First-principles data

Crystal & Symmetry & Case & Functional & Remark & Result \\
\hline
amorphous Al$_2$O$_3$ with 7.2 OH/nm² & - & dicarbonyl(methylcyclopentadienyl)(nitrosyl)molybdenum adsorbed on a full inhibitor layer of aniline (bound by aniline + OH* → C6H6N* + H2O; 4.5 per nm²), less one molecule per cell,, simulation cell cross-section 1.11 nm² & transition-state theory on ωB97M-V//r2SCAN+rVV10 & not checked against measurements; one patch of a glass that a learned potential made; the slab has a lower form; with estimated vibrations & activation energy for molecular desorption from the Arrhenius equation at 250 °C 0.60 eV; log10(k$_{des}$/s⁻¹) for molecular desorption at 150 °C 10.7; log10(k$_{des}$/s⁻¹) for molecular desorption at 250 °C 12.1; log10(k$_{des}$/s⁻¹) for molecular desorption at 350 °C 13.0 \\
isolated neutral Al–Fe atom pair & - & for the lowest-energy unrestricted determinant found & scalar-relativistic Hartree-Fock & unlike r2SCAN's & net unpaired electron count at an internuclear distance of 1.5 Å 5 \\
the third transition state in the aqueous cleavage of the Ga-Sb bond of GaCl2(H2O)-SbH2 (a cluster model of GaSb) by HF & - & 3 further explicit waters, etchant at 1 mol/L, a path on which the metal first binds the new group; at this point: Ga-Sb breaks & B3LYP-D4/C-PCM & - & length of the Ga–Sb bond to the leaving group 2.972 Å; imaginary-mode frequency ν$_i$ (magnitude) 61 cm^-1 \\
F-doped amorphous In-Zn-O (one F_O, In:Zn = 1:1) & - & E$_F$ at CBM, vs. ½F$_2$ and ½O$_2$, original O-site coordination: 1 Zn (1.95 Å) + 2 In (2.05, 2.11 Å) & DD-PBE0 & a learned potential made the glass; not checked against measurements; one site in one model; the ion has left its site, so it's more like an interstitial near a neutral vacancy & E$_f$ (q = -1) 0.19 eV \\
amorphous In-Ga-Zn oxide (In:Ga:Zn = 2:1:2) & - & Zn atom (bonded to 4 O; 2.29 Å from the defect) at an O vacancy (charge +2; the missing O was bonded to 1 Ga and 3 Zn; nearest metals Ga at 2.1 Å, Zn at 2.2 Å, Zn at 2.3 Å, Zn at 2.7 Å and Zn at 3.2 Å) & HSE06 on r2SCAN geometries & such values missed their lab check; a learned potential made the glass; includes a lasting rearrangement of the glass & ⁶⁷Zn quadrupole coupling C_Q (eQV_zz/h) 15.9 MHz \\
CoSi & P213 & free-standing 0.22 nm thick (100) film, 4 atomic layers, both faces Co/Si-terminated and cut 0.87 Å above the next Co/Si layer, 300 K, current along the more conductive in-plane <100> axis & RPBE on rescaled r2SCAN geometries & not checked against measurements; the relaxation wasn't fully converged; functionals differ widely on its moments & ballistic-limit G/W (chemical potential shift Δμ = -0.2 eV) 3.06 G₀/nm; ballistic-limit G/W (chemical potential shift Δμ = -0.1 eV) 2.43 G₀/nm; ballistic-limit G/W (chemical potential shift Δμ = +0.1 eV) 3.63 G₀/nm; ballistic-limit G/W (chemical potential shift Δμ = +0.2 eV) 3.14 G₀/nm \\
the reaction cyclo[C(CHCH)CCCHCH]* → cyclo[C(CHC)CCCHCH]* + H* on Ru(10-15) & - & - & rev-vdW-DF2 & not checked against measurements & reaction energy with each species adsorbed separately -0.24 eV \\
the aqueous cleavage of the Si-Si bond of SiH-Si under the dimer of a nine-atom cage cut from Si(100) and capped with H (a cluster model of silicon) by OH⁻ & - & 3 further explicit waters, etchant at 1 mol/L, associative path & r2SCAN-D4/SMD//B3LYP-D4 & this method missed its lab check; the change with temperature is unreliable & log10 of the per-bond transition state theory rate in s⁻¹ at 80 °C in 1 M etchant 3.8 \\